AlGaSiO5 (space group Cmc21) / GW (G0W0@HSE06) / calculated bandgap energy 7.3 eV
Hf3TaNi2(1 1 0) surface (space group Fmm2), thickness t = 4.4 Å / hybrid DFT (HSE06) / calculated bandgap energy 0.0 eV
LaCu2SnSb, (110) film, about 9 Å thick ({100} on the underlying tetragonal axes) / hybrid DFT (HSE06) / calculated bandgap energy 0.0 eV
Ta2CSb2 (space group R-3m), 2D form, thickness 1 layer / HSE06+D3(BJ) / calculated bandgap energy 0.0 eV
BiTe2 (space group C2/m), sheet, 3 layers / HSE06+D3(BJ) / calculated bandgap energy 0.9 eV
ScAuZnAl, (110)-cut slab, thickness ≈ 9 Å, Li substituted for the outermost Zn / HISS+SOC / calculated bandgap energy 0.0 eV
K2PdH3Br (space group Amm2) / hybrid DFT (HSE06) / calculated bandgap energy 3.6 eV
Ba2Sr7(10-10) surface (space group P-3m1), thickness t = 11.6 Å / r²SCAN+D3(BJ)+SOC / calculated bandgap energy 0.0 eV
Y5GeTe4(0 0 1) surface (space group I4/m), thickness t = 12.0 Å / HSEsol / calculated bandgap energy 0.0 eV
Rb2SnZn2Te4(0 1 0) surface (space group C2/m), thickness t = 4.4 Å / hybrid DFT (HSE06) / calculated bandgap energy 2.1 eV
LiSnS2(10-10) surface (space group R-3m), thickness t = 5.4 Å / DFT (LDA) / calculated bandgap energy 0.0 eV
Co4Ni3 (space group P63/m), (0001) surface, 7.9 Å film / hybrid DFT (HSE06) / calculated bandgap energy 0.0 eV
HfV3In2C2 (space group P3m1) / DFT-PBEsol / calculated bandgap energy 0.0 eV
InSbTe3 (space group Pnma) / HISS / calculated bandgap energy 1.0 eV
Fe8Zn (space group I4/mmm) / hybrid DFT (HSE06) / calculated bandgap energy 0.0 eV
InAlGa3Sb5 (space group Cm) / hybrid DFT (HSE06) / calculated bandgap energy 0.8 eV